| crystal | case | method | remark | result |
|---|---|---|---|---|
| titanium-doped HfO2, monoclinic P21/c polymorph, 6.25% cation-site doping | lattice-matched to the polar phase's (001) plane under -1% biaxial strain, own minimum-energy orientation, cation disorder from a single Hf30Ti2O64 SQS | DFT (LDA) | not checked against measurements | one third of the trace of the static dielectric tensor at fixed strain 18.0; clamped out-of-plane static dielectric constant with the long axis normal to the film and the 2-fold axis in-plane 14.9; mean electronic dielectric constant 5.16; minimum principal value of the static relative permittivity tensor at fixed strain 14.5; middle eigenvalue of the static dielectric tensor at fixed strain 19.2; largest principal static dielectric constant at fixed strain 20.4 |
| Ba/W co-doped tetragonal ZrO2 (P42/nmc) with 6.25% Ba and 6.25% W on the cation sites | cell and ions relaxed to zero stress, single Zr28Ba2W2O64 SQS cell | DFT-HSE06 | the same calculation in r2SCAN+rVV10 missed its lab check; the tetragonal cell is distorted, and is tetragonal only on average | one third of the trace of the static dielectric tensor at fixed strain 38.5; minimum principal value of the static relative permittivity tensor at fixed strain 23.6; middle eigenvalue of the static dielectric tensor at fixed strain 42.1; largest principal static dielectric constant at fixed strain 49.9 |
| Si-doped t-HfO2 (P42/nmc, 6.25% Si on cation sites) | lattice-matched to the polar phase's (001) plane under +1% biaxial strain, own minimum-energy orientation, cation disorder from a single Hf30Si2O64 SQS | DFT-PBEsol | the same calculation in r2SCAN+rVV10 missed its lab check; the tetragonal cell is distorted, and is tetragonal only on average | one third of the trace of the static dielectric tensor at fixed strain 24.5; clamped static out-of-plane κ for a fourfold axis lying in the film plane 27.5; minimum principal value of the static relative permittivity tensor at fixed strain 18.5; middle eigenvalue of the static dielectric tensor at fixed strain 24.6; largest principal static dielectric constant at fixed strain 30.4 |
| vacancy-compensated Er-doped Pca2₁ Hf0.5Zr0.5O2, Er on 6.25% of cation sites and vacancies on 1.56% of O sites | (111) film, +2% biaxial strain, one Hf15Zr15Er2O63 SQS | r²SCAN+rVV10 | not checked against measurements | one third of the trace of the static dielectric tensor at fixed strain 26.0; out-of-plane static dielectric constant at fixed strain 24.6; mean electronic dielectric constant 4.81; static dielectric tensor component ε_11 at fixed strain, with 1 along the long axis a 21.2; b-axis static k value at fixed strain 27.1; static dielectric tensor component ε_33 at fixed strain, with 3 along the polar axis c 29.9 |
| polar orthorhombic Hf0.5Zr0.5O2 (space group Pca2_1) with 6.25% of the cations replaced by La and 6.25% by Ta | (001) film, 0% biaxial strain, one Hf14Zr14La2Ta2O64 SQS | DFT-r2SCAN | not checked against measurements | one third of the trace of the static dielectric tensor at fixed strain 25.9; out-of-plane static dielectric constant at fixed strain 27.0; mean electronic dielectric constant 4.91; static dielectric tensor component ε_11 at fixed strain, with 1 along the long axis a 22.0; b-axis static k value at fixed strain 28.7; static dielectric tensor component ε_33 at fixed strain, with 3 along the polar axis c 27.0 |
| superlattice of alternating rutile TiO2 and SiO2 layers in the (110) orientation | 1 and 3 cation planes in turn, stress-free, space group Pmc21, the ideal rutile cell's axes a ≤ b, single domain at 0 K and fixed strain | DFT (LDA) | the same calculation in r2SCAN+rVV10 missed its lab check; undoped rutile TiO2 comes out much too soft | average total (electronic + ionic) dielectric constant 18.5; out-of-plane static dielectric constant 16.2; static κ along the a axis 17.4; static dielectric tensor component ε_bb 17.4; static relative permittivity along the c axis 20.7 |
| tetragonal (P42/nmc) Hf0.5Zr0.5O2 co-doped with Al on 6.25% and Ce on 3.12% of the cation sites, with compensating vacancies on 1.56% of the O sites | cell and ions relaxed to zero stress, single Zr15Hf14Al2CeO63 SQS cell | DFT-r2SCAN | the same calculation in r2SCAN+rVV10 missed its lab check; the tetragonal cell is distorted, and is tetragonal only on average; the cell is held, and may deform if free | one third of the trace of the static dielectric tensor at fixed strain 36.6; minimum principal value of the static relative permittivity tensor at fixed strain 20.3; middle eigenvalue of the static dielectric tensor at fixed strain 43.5; largest principal static dielectric constant at fixed strain 45.9 |
| tetragonal (P42/nmc) ZrO2 with La on 6.25% of the cation sites and Nb on 6.25% of the cation sites | clamped to the polar phase's (001) plane at -2% biaxial strain, in its own lowest orientation, one quasi-random Zr28La2Nb2O64 cell | DFT-PBEsol | the same calculation in r2SCAN+rVV10 missed its lab check | one third of the trace of the static dielectric tensor at fixed strain 42.0; static relative permittivity perpendicular to the film (constant strain, fourfold axis normal to the film) 24.8; minimum principal value of the static relative permittivity tensor at fixed strain 24.7; middle eigenvalue of the static dielectric tensor at fixed strain 45.5; largest principal static dielectric constant at fixed strain 55.9 |